r²SCAN gives ScMnP [Cmcm] an E_f of -1.08 eV atom⁻¹. r²SCAN gives KSr2Nb3Os8Sn5 [P4/mmm, No. 123] an E_f of -0.08 eV atom⁻¹.